orthorhombic perovskite BTO, +3% biaxial strain in the (001) plane / MACE-MPA-0 (machine-learned potential) / total energy per atom referenced to zero strain: 20.73 meV/atom / average in-plane stress (σ$_{xx}$ + σ$_{yy}$)/2 (tensile > 0): 7.661 GPa
LaAlSi (space group I4$_1$md, No. 109), +2% biaxial strain in the (001) plane, other dimensions held / PET-OMat-S (machine-learned potential) / total energy per atom referenced to zero strain: 8.958 meV/atom / average in-plane stress (σ$_{xx}$ + σ$_{yy}$)/2 (tensile > 0): 2.974 GPa
MoWO$_6$ (space group Amm2, No. 38), +1.6% biaxial strain in the (001) plane, other dimensions held / LDA (remark: doubtful: it includes the strain energy of another functional's geometry) / total energy per atom referenced to zero strain: 16.73 meV/atom
Mg$_4$SnSiO$_8$ (space group F$\bar{4}$3m, No. 216), +1.5% biaxial strain in the (001) plane / GGA-PBE / total energy per atom referenced to zero strain: 3.063 meV/atom / average in-plane stress (σ$_{xx}$ + σ$_{yy}$)/2 (tensile > 0): 3.211 GPa
rhombohedral Al4C3 (space group R-3m), +2% uniaxial strain along [0001] / PBE+D3(BJ) / total energy per atom referenced to zero strain: 5.255 meV/atom / uniaxial stress (tension positive): 7.008 GPa
rock-salt potassium fluoride, +2% uniaxial strain along [001] / PET-OMAD-S+D3(BJ) (machine-learned potential) / total energy per atom referenced to zero strain: 1.574 meV/atom / uniaxial stress (tension positive): 1.349 GPa
W$_2$MoS$_3$Se$_3$ (space group Cm, No. 8), -0.75% biaxial strain in the (001) plane / optB88-vdW / total energy per atom referenced to zero strain: 1.718 meV/atom / average in-plane stress (σ$_{xx}$ + σ$_{yy}$)/2 (tensile > 0): -1.856 GPa
HfTiGe$_2$ (space group Pmma, No. 51), +3% biaxial strain in the (001) plane / PET-OMAD-S (machine-learned potential) / total energy per atom referenced to zero strain: 19.74 meV/atom / average in-plane stress (σ$_{xx}$ + σ$_{yy}$)/2 (tensile > 0): 5.871 GPa
Cu2ZnGeTe4 (space group I-42m), +2.4% biaxial strain in the (001) plane / PET-OMat-S (machine-learned potential) / total energy per atom referenced to zero strain: 5.701 meV/atom / average in-plane stress (σ$_{xx}$ + σ$_{yy}$)/2 (tensile > 0): 1.285 GPa
NiFe (space group R$\bar{3}$m, No. 166), -0.8% biaxial strain in the (0001) plane / MACE-MPA-0 (machine-learned potential) / total energy per atom referenced to zero strain: 1.514 meV/atom / average in-plane stress (σ$_{xx}$ + σ$_{yy}$)/2 (tensile > 0): -2.690 GPa
Ge$_7$Si (space group C2/m, No. 12), +1% biaxial strain in the (001) plane, other dimensions held / PET-OMAD-S (machine-learned potential) / total energy per atom referenced to zero strain: 2.295 meV/atom / average in-plane stress (σ$_{xx}$ + σ$_{yy}$)/2 (tensile > 0): 1.594 GPa
Mg2AsCl (space group R3m), +3% biaxial strain in the (0001) plane / PET-OMat-S+D3(BJ) (machine-learned potential) / total energy per atom referenced to zero strain: 12.92 meV/atom / average in-plane stress (σ$_{xx}$ + σ$_{yy}$)/2 (tensile > 0): 2.645 GPa